Q: What does r2SCAN ΔSCF give for a Ga atom (neighbours O at 1.88, 1.92, 1.97 and 1.98 Å; H at 1.78 Å; nearest metal Zn at 3.04 Å; 1.78 Å from the defect) at interstitial H (charge -1; as H on metal; nearest metals Ga at 1.8 Å, In at 2.0 Å, Zn at 2.5 Å, In at 3.1 Å and Ga at 3.2 Å) in a-InGaZnO (In:Ga:Zn = 2:1:1) (remark: not checked against measurements; a learned potential made the glass; usually not the lowest form at this charge; without the cell's charged background, about 0.2 eV higher per unit of positive charge)?
A: The core-level Ga 2p binding-energy shift (relative to its element's mean in the defect-free film) is 0.02 eV.

Task: estimate the TASK result for O vacancy near the amorphous Al2O3/amorphous In3GaZn2O8 interface (within non-crystalline Al2O3, 2.2 Å from interface no. 1) (remark: one site in one model; a metastable level in HSE06; the same calculation in HSE06 missed its lab check).
Answer: transition level above valence band of amorphous In3GaZn2O8 (+1/0) 1.90 eV

Q: What does optB88-vdW//rev-vdW-DF2 give for the decomposition of adsorbed SiHOCH(CH2N(CH3)2)(CH3) to adsorbed dmap and SiH on silicon-terminated NiSi2(111) (dmap: 1-dimethylamino-2-propoxide) (remark: not checked against measurements)?
A: The reaction energy (each species adsorbed separately) is -0.42 eV.

Task: estimate the r2SCAN+rVV10 result for Pca2₁ Hf0.5Zr0.5O2 with 9.38% Be on cation sites, compensated by vacancies on 4.69% of O sites (zero external stress, one Zr15Hf14Be3O61 SQS supercell, one domain, index 1 for the long axis and 3 for the polar axis, pointing along P relative to fluorite) (remark: not checked against measurements).
Answer: piezoelectric constant d33 -0.9 pm/V, piezoelectric constant d31 -1.7 pm/V, piezoelectric constant d32 -1.8 pm/V, piezoelectric constant d15 -0.6 pm/V, piezoelectric constant d24 6.1 pm/V and piezoelectric constant d33,f of a clamped film (along c) -2.17 pm/V